amorphous In-Ga-Zn oxide (In:Ga:Zn = 2:3:1), Zn atom (bonded to 5 O at 2.02 to 2.33 Å), defect-free, quenched sample 6 by r2SCAN (remark: such values missed their lab check; a learned potential made the glass) => electric quadrupole interaction constant C_Q(⁶⁷Zn) 15.3 MHz, η (EFG) 0.86
θ-Al2O3 (C2/m), F on O's site next to N on O's site, charge +1, spin 1/2, on the O site with 3 Al at a mean 1.83 Å and the O site with 3 Al at a mean 1.79 Å, about C1 symmetry, nucleus: O with 3 Al at 1.76 to 1.89 Å, 2.72 Å from the atom with the most spin by PBEsol on HSE06 geometries => isotropic part of the ¹⁷O hyperfine tensor -1.24 MHz, anisotropic ¹⁷O hyperfine coupling constant b (A∥ = a + 2b) -3.80 MHz, nuclear quadrupole coupling constant of ¹⁷O 3.00 MHz, integrated spin magnetization in the atom's Voronoi volume 0.021 electrons